First-principles data

amorphous SiO2 film surface with an areal OH density of 4.1/nm², reaction [CH3O3S]* + MoO2Cl2 → Cl* + [CH3O3S]MoO2Cl at a full inhibitor layer of methanesulfonic acid (bound by MeSO3H + OH* → CH3SO3* + H2O; 3.4 per nm²), less one molecule per cell,, 1.45 nm² supercell, gas pressure 10 Pa by transition-state theory on r2SCAN+rVV10 (remark: not checked against measurements; one patch of a glass that a learned potential made; the slab has a lower form; with estimated vibrations) -> log10 of the pre-exponential factor for the reaction from the adsorbed state in s⁻¹ at 400 °C 11.6, log10(k/s⁻¹) from the adsorbed state at 400 °C 0.9